{"compound": "W₃Ta₄", "space_group": "R3̄m, rhombohedral", "system": "Zr_Ta center (next to 4 Ta and 4 W), substitution level 1/16", "method": "r2SCAN", "ΔE_sub [eV]": 0.81}